DFT results

monoclinic AlIn3Sc3N7 (Cm) by GGA-PBEsol → volume per atom 11.4 Å3/atom